| compound | symmetry | functional | net magnetic moment μ [μB/atom] |
|---|---|---|---|
| Sc$_2$Pt$_3$Si$_2$ | Pbam | GGA-PBE | 0.00 |